First-principles data

a lone Ni ad-atom on Al(110) was studied in r2SCAN+rVV10 (remark: this method missed its lab check on barriers; the adatom is metastable, as it's lower once it enters or rearranges the surface), where its adatom migration barrier for hopping in the most favourable direction equals 0.695 eV, its activation energy for surface diffusion by hopping, second-lowest-barrier direction equals 1.568 eV and its activation energy for adatom exchange with a surface atom equals 0.532 eV. Within DFT-PBEsol, an isolated W adatom on Ru(0001) whose top layer contains Ti at a fraction of 1/4 (remark: not checked against measurements; the added element's arrangement is assumed) is found to have an adatom migration barrier for hopping in the most favourable direction of 1.768 eV. Within HSE06//r2SCAN+rVV10, the Ge adatom on single-layer 1T-HfS₂ (remark: the same calculation in r2SCAN+rVV10 missed its lab check on barriers; the program warned about an electronic state; may depend on the cell and k-mesh) is found to have an adatom migration barrier for hopping in the most favourable direction of 0.479 eV. Within RPBE, an adsorbed Mo monomer on a pseudomorphic Co double layer on Rh(111) (remark: not checked against measurements; it's partly embedded in the top layer; functionals disagree on its spin; the added element's arrangement is assumed) is found to have an adatom migration barrier for hopping in the most favourable direction of 0.582 eV and an activation energy for adatom exchange with a surface atom of 0.490 eV. a lone Mg ad-atom on Zn(0001) was studied in r2SCAN+rVV10 (remark: this method missed its lab check on barriers), where its adatom migration barrier for hopping in the most favourable direction equals 0.012 eV. an isolated Co adatom on Cu(111) whose top layer contains Pd at a fraction of 1/4 was studied in r2SCAN+rVV10 (remark: not checked against measurements; the added element's arrangement is assumed), where its adatom migration barrier for hopping in the most favourable direction equals 0.146 eV. a single Ga adatom on Si(111), with one F on each top Si atom was studied in HSE06//r2SCAN+rVV10 (remark: the same calculation in r2SCAN+rVV10 missed its lab check on barriers; the program warned about an electronic state; an idealized termination), where its adatom migration barrier for hopping in the most favourable direction equals 0.088 eV.